Simulation summary

Ru(0001) (clean surface), bis(acetylacetonato)dicarbonylruthenium adsorbed on a full inhibitor layer of butanethiol (bound by BuSH → C4H9S* + ½ H2; 5.7 per nm²), less one molecule per cell,, 1.57 nm² cell, gas at 10 Pa
functional: transition-state theory on optB88-vdW//r2SCAN+rVV10
remark: not checked against measurements; with estimated vibrations
lg θeq for molecular adsorption at 250 °C, with no reactions considered: -5.5

amorphous HfO2 film surface with an areal OH density of 6.7/nm², MoCl5 adsorbed on a full inhibitor layer of bis(dimethylamino)dimethylsilane (bound by SiMe2(NMe2)2 + H* → SiC4H12N* + C2H7N; 1.7 per nm²), less one molecule per cell,, 1.19 nm² cell, gas at 10 Pa
functional: transition-state theory on r2SCAN+rVV10
remark: not checked against measurements; its electronic state is in doubt; one patch of a glass that a learned potential made; with estimated vibrations
lg θeq for molecular adsorption at 400 °C, with no reactions considered: -8.3

clean TiN(100), tricarbonyl(trimethylenemethane)ruthenium adsorbed on a full inhibitor layer of butylsilane (bound by SiH3(nBu) → SiC4H11* + ½ H2; 5.6 per nm²), 1.78 nm² cell, gas at 10 Pa
functional: transition-state theory on r2SCAN+rVV10
remark: not checked against measurements; its electronic state is in doubt; with estimated vibrations
lg θeq for molecular adsorption at 250 °C, with no reactions considered: -11.6

W(110) (clean surface), H2 adsorbed on a full inhibitor layer of 1-hexyne (bound by BuCCH → C6H9* + ½ H2; 5.4 per nm²), 1.48 nm² cell, gas at 10 Pa
functional: transition-state theory on r2SCAN+rVV10
remark: this method missed its lab check on layers' densities and losses
lg θeq for molecular adsorption at 250 °C, with no reactions considered: -9.0